DFT results

Task: estimate the HSE06 result for an O vacancy near the interface of SiO2-on-Si(001) (structure model 3) (0.1 Å into the amorphous SiO2 from interface 1, total charge +1, reaction: Si-H-Si → Si-Si + H on a nearby anion) (remark: one path at one site in one model; more than one step, with one saddle converged; not checked against measurements).
Answer: forward barrier height 1.86 eV and reverse activation energy 1.18 eV

Task: estimate the r2SCAN+rVV10 result for a near-interface C dangling bond backed by three Si, SiO2 on the polar faces of 4H-SiC, model 3 (0.8 Å into the 4H-SiC from interface 2, the C face, (000-1), of 4H-SiC against SiO2, total charge 0, reaction: C• + H2 → C-H + H) (remark: one path at one site in one model; the same calculation in HSE06 missed its lab check).
Answer: forward barrier height 0.20 eV, reverse activation energy 0.19 eV and energy difference between final and initial states, E_f − Ei 0.01 eV